With r²SCAN, we obtain for SrTa2O6 (P4/mmm) a lowest optical phonon at the zone centre (negative if imaginary) of 67.84 cm⁻¹, a mean lattice thermal conductivity at 300 K of 8.877 W/(m K), a lattice thermal conductivity across the c axis at 300 K of 10.30 W/(m K), a lattice thermal conductivity along the c axis at 300 K of 6.027 W/(m K) and a mean lattice thermal conductivity at 300 K with a single isotope of each element of 8.885 W/(m K).